compound & space group & system & theory & remark & result \\
\hline
orthorhombic NbRh$_2$ & Cmmm & - & LDA & - & density of states within about 0.2 eV of the Fermi level 0.641 states/eV per atom \\
rhombohedral GaAlNAs & R3m & - & HSE & - & formation energy -0.3 eV/atom \\
orthorhombic Ti$_2$CN & Pmma & - & r²SCAN+SOC & - & density of states within about 0.2 eV of the Fermi level 0.419 states/eV per atom \\
rhombohedral ScZnAlO$_4$ & R3m & -1.2% strain applied along the [0001] axis & rigid-ion Morse (force field) & - & volume 11 Å³/atom \\
cubic TaRu$_2$In & Fm$\bar{3}$m & with the lattice vectors of TaRu$_2$Al & GGA-PBEsol & - & density of states within about 0.2 eV of the Fermi level 0.119 states/eV per atom \\
hexagonal BaCd$_5$ & P6/mmm & with the lattice vectors of BaAg$_5$ & r²SCAN & - & resistivity at 300 K 16 μΩ cm \\
tetragonal AgCu$_2$SbTe$_4$ & I$\bar{4}$2m & (110) plane strained biaxially by +1.5% & HSE & doubtful & calculated band gap 0.2 eV \\
rhombohedral LaZrN$_2$ & R$\bar{3}$m & - & r²SCAN & - & formation energy -1.8 eV/atom \\
triclinic KGaSiSeS$_3$ & P1 & - & SevenNet-l3i5 (machine-learned potential) & without LO-TO splitting & highest zone-center phonon 473 cm-1 \\
tetragonal Mg$_2$BC$_2$ & I4/mmm & - & RPA@r²SCAN & doubtful: it includes the strain energy of another functional's geometry & formation energy 0.1 eV/atom \\
orthorhombic Sr$_2$PbGeO$_4$ & Pmm2 & - & r²SCAN & - & electron effective mass 0.92 m_e \\
rhombohedral Cu$_3$S$_2$ & R32 & - & SCAN & doubtful: the average over energy may be far from the value at the Fermi level itself, and can even change the other way & density of states within about 0.2 eV of the Fermi level 0.990 states/eV per atom \\